Task: estimate the r²SCAN+rVV10 result for full-Heusler AlCo2Mn (remark: doubtful: the average over energy may be far from the value at the Fermi level itself, and can even change the other way).
Answer: electronic density of states near the Fermi level (within about 0.4 eV) 0.768 states/eV per atom